At the r²SCAN level, the (10-11) facet of 2H-Ge shows a surface energy of 1.1 J/m2. In the lab, Ge (Fd-3m) shows a surface energy of 1.06 J/m² ({111} implied). At the r²SCAN level, the (110) facet of TcBaO3 (Pm-3m) shows a surface energy of 1.5 J/m2. According to r²SCAN, the (111) facet of SnIn2Te (I-42d) has a surface energy of 0.5 J/m2. According to r²SCAN, the (01-12) facet of hematite (Fe2O3) has a surface energy of 1.2 J/m2. In experiments on Fe2O3 (R-3c), the mean surface energy is 1.35 J/m² (300 K). At the r2SCAN+rVV10 level, the (10-1) facet of CdNa4O3 (Cc) (remark: may be polar) shows a surface energy of 0.8 J/m2. According to r²SCAN, the (110) facet of SnRu2Lu (Fm-3m) has a surface energy of 1.6 J/m2. At the r²SCAN level, the (101) facet of HgPt (P4/mmm) shows a surface energy of 0.9 J/m2. At the r²SCAN level, the (10-11) facet of BaK7Cs3Sb4 (R3m) (remark: perhaps lowered by a distortion) shows a surface energy of 0.3 J/m2.